DFT results

When Zn5Fe3 (Cmmm, no. 65) is calculated with r2SCAN meta-GGA, the mean atomic volume is 13 A^3/atom.

We ran r2SCAN meta-GGA on ordered Zr4.5Ti0.5In (P4/mmm, no. 123) and found that its mean atomic volume is 22 A^3/atom.

When Cd2TeS (R3m) is calculated with HSE06+D3, the mean atomic volume is 29 A^3/atom.

We ran r2SCAN meta-GGA on Mg2PtGa (P63/mmc) and found that its mean atomic volume is 18 A^3/atom.

We ran r2SCAN meta-GGA on WYN3 (C2/c, no. 15) and found that its mean atomic volume is 15 A^3/atom.

When Cu2GeSe4 (I-42m, no. 121) is calculated with r2SCAN+rVV10, the mean atomic volume is 22 A^3/atom.

When Zr2S3 (Fddd, no. 70) is calculated with r2SCAN meta-GGA, the mean atomic volume is 21 A^3/atom.

We ran r2SCAN meta-GGA on Ho3N2 (P-3m1, no. 164) and found that its mean atomic volume is 18 A^3/atom.

When RuBaGe (P4/nmm, no. 129) is calculated with r2SCAN meta-GGA, the mean atomic volume is 27 A^3/atom.

We ran r2SCAN meta-GGA on Ag3Pm5 (P4/mmm, no. 123) and found that its mean atomic volume is 28 A^3/atom.

When ordered Mg0.25Zn0.75S (P-43m, no. 215) is calculated with r2SCAN+rVV10, the mean atomic volume is 20 A^3/atom.

When MnCo5Ga2 (I4/mmm) is calculated with r2SCAN meta-GGA, the mean atomic volume is 12 A^3/atom.

We ran r2SCAN meta-GGA on Mo3B2 (P4/mbm, no. 127) and found that its mean atomic volume is 11 A^3/atom.

We ran HSE06 hybrid DFT on SiBrCl2 (C2/m, no. 12) and found that its mean atomic volume is 41 A^3/atom.

We ran r2SCAN+rVV10 on Tl3NbS4 (I-43m) and found that its mean atomic volume is 28 A^3/atom.

When NaSr7Ru2O12 (R32) is calculated with r2SCAN meta-GGA, the mean atomic volume is 14 A^3/atom.